First-principles data

Calculations on AuNbZr<sub>2</sub> (No. 123) with PBEsol yield a lowest optical phonon at the zone centre (negative if imaginary) of 103.6 cm⁻¹, a resistivity from phonons at 300 K (in the basal plane) of 30.64 μΩ cm, a resistivity from phonons at 300 K (along c) of 33.73 μΩ cm, an electron-phonon coupling constant λ of 0.784 and an electrons' mean free path at 300 K of 3.153 nm.
Calculations on Pd<sub>3</sub>NiSi<sub>8</sub> (No. 221) with r²SCAN yield a formation energy of -0.19 eV per atom.
Calculations on Mg<sub>3</sub>BeSe<sub>4</sub> (No. 121) with PBEsol yield a formation energy of -1.08 eV per atom.
With MACE-MPA-0+D3(BJ) (machine-learned potential), we obtain for AuK<sub>5</sub>O<sub>2</sub>Se (No. 123) a shear modulus (Hill average) of 12.08 GPa, a Young's modulus (Hill average) of 31.49 GPa, an elastic constant C11 of 46.71 GPa, an elastic constant C12 of 7.58 GPa, an elastic constant C13 of 16.15 GPa and an elastic constant C33 of 77.70 GPa.